{"compound": "Ba2CaTaO6", "space_group": "C2/m", "system": "+1% biaxial strain in the (001) plane", "method": "PBEsol", "density of states within about 0.2 eV of the Fermi level [states/eV per atom]": 0.974, "energy relative to the unstrained cell [meV/atom]": 1.373, "mean in-plane stress, positive in tension [GPa]": 1.592}
{"compound": "MgBiSeS", "space_group": "R3m", "method": "r²SCAN", "density of states within about 0.2 eV of the Fermi level [states/eV per atom]": 0.315, "mean Fermi velocity [10⁵ m/s]": 5.842}
{"compound": "Zr₃Pd₂NiAl₃", "space_group": "P6̄2m", "system": "+0.5% uniaxial strain along [11-20]", "method": "TPSS", "density of states within about 0.2 eV of the Fermi level [states/eV per atom]": 0.486}
{"compound": "Fe₂AlS₂", "space_group": "I4/mmm", "system": "on the lattice of Fe2TlS2", "method": "MS-PBEl", "density of states within about 0.2 eV of the Fermi level [states/eV per atom]": 0.416}
{"compound": "NbRh₂Al", "space_group": "Fm3̄m", "method": "LDA", "density of states within about 0.2 eV of the Fermi level [states/eV per atom]": 1.272, "mean Fermi velocity [10⁵ m/s]": 2.137}
{"compound": "URhP2", "space_group": "P4/nmm", "method": "LDA", "density of states within about 0.2 eV of the Fermi level [states/eV per atom]": 1.215}
{"compound": "MnIrCoAl", "space_group": "P4/nmm", "method": "r²SCAN", "density of states within about 0.2 eV of the Fermi level [states/eV per atom]": 0.602, "spin polarisation near the Fermi level [%]": 25.53, "shear modulus (Hill average) [GPa]": 96.82, "Young's modulus (Hill average) [GPa]": 245.6, "elastic constant C11 [GPa]": 329.6, "elastic constant C12 [GPa]": 64.87}
{"compound": "BaMg₂LaMn", "space_group": "P4/mmm", "method": "LDA", "density of states within about 0.2 eV of the Fermi level [states/eV per atom]": 1.145, "spin polarisation near the Fermi level [%]": -26.02, "largest spin moment on one atom [μB]": 1.137}